Si3C (P3m1, trigonal) was studied in LDA, where its electronic DOS in a window of about ±0.4 eV centered on the Fermi energy equals 0.182 states/eV per atom.